1. LuCoPO [P4/nmm], +1.5% biaxial strain in the (001) plane, other dimensions held: GGA-PBEsol (remark: without LO-TO splitting) highest optical phonon frequency at Γ 545 cm-1